r2SCANh run on α-gallium(III) oxide finished: net magnetic moment = 0.00 μB per atom
r2SCAN+rVV10 run on monoclinic Zn3Te2Se (Cc, No. 9) finished: shear modulus = 27 GPa, Young's modulus = 69 GPa
Boltzmann equation in r2SCAN run on orthorhombic dibarium silicide (Ba2Si) (Pnma, No. 62) finished: share of the lattice thermal conductivity that is tunnelling between modes at 300 K by the Boltzmann equation in r2SCAN = 10.17 %, ratio of the lattice thermal conductivity in r2SCAN at 300 K in the best direction to that in the worst = 1.07, lattice thermal conductivity in r2SCAN at 300 K in the worst direction = 1.02 W/(m K), mean width of the phonons, as a share of their frequency, in r2SCAN at 300 K = 2.6 %, mean lattice thermal conductivity at 300 K by the Boltzmann equation in r2SCAN = 1.05 W/(m K)
Boltzmann equation in r2SCAN run on Ba3Mo2O9 (R-3c) finished: share of the lattice thermal conductivity that is tunnelling between modes at 300 K by the Boltzmann equation in r2SCAN = 38.68 %, ratio of the lattice thermal conductivity in r2SCAN at 300 K in the best direction to that in the worst = 1.28, lattice thermal conductivity in r2SCAN at 300 K in the worst direction = 1.08 W/(m K), mean width of the phonons, as a share of their frequency, in r2SCAN at 300 K = 6.7 %, mean lattice thermal conductivity at 300 K by the Boltzmann equation in r2SCAN = 1.18 W/(m K)
DFT-r2SCAN run on orthorhombic gadolinium palladium silicide (Gd3Pd4Si4) (Immm, No. 71) finished: formation energy = -0.96 eV per atom
r2SCAN, of the electrons alone, at long wavelengths run on monoclinic Bi4TeS5 (C2/m, No. 12) finished: birefringence = 1.064, refractive index = 4.178
r2SCAN+U run on BaTm2NiO5 (Immm), (110) surface (remark: 4f levels left out) finished: ionization potential = 3.83 eV
DFT-PBEsol run on orthorhombic Ni7Zn2Ga3 intermetallic (Fmmm, No. 69) finished: resistivity at 300 K = 8.4 μΩ cm
DFT-r2SCAN run on B1 magnesium telluride(311) surface (remark: perhaps lowered by a distortion) finished: surface energy = 0.39 J/m²
anisotropic Eliashberg theory in r2SCAN run on monoclinic magnesium zirconium oxide (Mg2Zr4O) (C2/m, No. 12) finished: superconducting temperature by anisotropic Eliashberg theory in r2SCAN, with any correction for spin-orbit coupling = 2.4 K
DFT-r2SCAN run on monoclinic Sc6AsS3(10-1) surface (C2/m, No. 12) finished: surface energy = 0.78 J/m²
r2SCAN+rVV10 run on orthorhombic CaB2C6 (Cmmm, No. 65) finished: formation energy = -0.21 eV per atom
r2SCAN+rVV10 run on rhombohedral gadolinium gallium chloride (GdGaCl) (R-3m, No. 166), temperature: 300 (remark: without scattering by electrons or spins; metallic, and in good metals electrons carry most of the heat; the lattice part leaves out scattering by electrons, so may be too high) finished: lattice thermal conductivity in its best direction at 300 K by the Boltzmann equation in r2SCAN = 8.58 W/(m K), mean lattice thermal conductivity with one isotope of each element at 300 K by the Boltzmann equation in r2SCAN = 6.16 W/(m K), lattice thermal conductivity along a at 300 K by the Boltzmann equation in r2SCAN = 8.58 W/(m K), lattice thermal conductivity along b at 300 K by the Boltzmann equation in r2SCAN = 8.58 W/(m K), lattice thermal conductivity along c at 300 K by the Boltzmann equation in r2SCAN = 0.96 W/(m K)
r2SCAN+rVV10 run on monoclinic potassium trifluoromethoxide (KCOF3) (P21/c, No. 14), (10-2) slab finished: surface energy = 0.24 J/m²
r2SCAN+rVV10 run on orthorhombic rubidium metaphosphate (RbPO3) (Pnma, No. 62) finished: net magnetic moment = 0.00 μB per atom
DFT-r2SCAN run on orthorhombic Y2W3O12 (Pbcn) finished: volume = 21.1 Å³ per atom